| Compound | Symmetry | Case | Functional | Result |
|---|---|---|---|---|
| C in Si(001) under −2% strain exposed to I at Δμ_I = −0.23 eV | - | - | r2SCAN | surface energy per unit area 0.605 J/m2; phase-boundary distance 0.70 eV; energy of segregation -0.301 eV |
| CeRh$_{2}$In(110) surface | Fm$\bar{3}$m, no. 225 | - | PBE | surface energy γ 0.8 J/m2 |
| LaZrBi | P4/nmm, no. 129 | - | PBE | heat of formation -0.6 eV per atom |
| Mo$_{3}$Ge$_{4}$Si$_{2}$ | Pnma, no. 62 | compare: mixture | RPBE against the same mixture | RPBE reaction energy for formation from the competing phases 6 meV atom⁻¹ |
| O3-NaCoO2 | R-3m | - | r2SCAN | modulus of rigidity 105 GPa; Young's modulus 258 GPa |
| ThPd | Pnma | (001) surface | r2SCAN+rVV10 | surface energy γ 1.5 J/m2 |
| AgSe(311) surface | Fm$\bar{3}$m, no. 225 | - | r2SCAN | surface energy γ 0.4 J/m2 |
| TaWSi$_{4}$ | Cmmm, no. 65 | hydrogen in an interstitial position | r2SCAN | binding energy E$_{b}$ of one inserted H atom -0.86 eV; ΔV on adding one H atom 2.5 Å3; change in total magnetic moment of the cell on adding one H atom 0.00 μB |
| Be$_{2}$PoTe | Pmc2$_{1}$, no. 26 | - | HSE06 | computed min. direct gap 2.62 eV |
| La$_{3}$Pd$_{4}$Zn$_{4}$(011) surface | Immm, no. 71 | - | RPBE | RPBE activation energy for N$_{2}$* dissociation 1.59 eV; E$_{a}$(N$_{2}$(g) dissociative adsorption, RPBE) 1.42 eV; dissociative chemisorption energy of N$_{2}$ with fragments on neighbouring sites at the RPBE level -0.67 eV; RPBE transition-state energy for N$_{2}$ dissociation 1.42 eV; RPBE E$_{ads}$(N$_{2}$, molecular) -0.17 eV |
| Hf2PON | P3m1 | - | r2SCAN | bulk elastic modulus 192 GPa |
| RuOsIrP2 | P3m1 | - | r2SCAN | D$_{calc}$ 12.96 g/cm^3; cohesion energy 6.08 eV per atom; DOS(E$_{F}$) 0.237 per eV per atom |
| CaCuSi(0001) surface | P6$_{3}$/mmc, no. 194 | - | r2SCAN | workfunction 1.9 eV |
| ZrPtGe(110) surface | F$\bar{4}$3m, no. 216 | - | HSE06, with the vacuum from r2SCAN+rVV10 | ionisation energy calculated with HSE06 4.53 eV; electron affinity (EA) from the HSE06 hybrid functional 2.94 eV |
| LaSBr | P21/c | (100) surface | the study of adsorption in HSE06 (starting from r2SCAN's structures) | E$_{ads}$ of CO (HSE06) -0.31 eV |
| Ti$_{5}$SbTe$_{2}$(101) surface | I4/mcm, no. 140 | - | r2SCAN | workfunction 3.8 eV |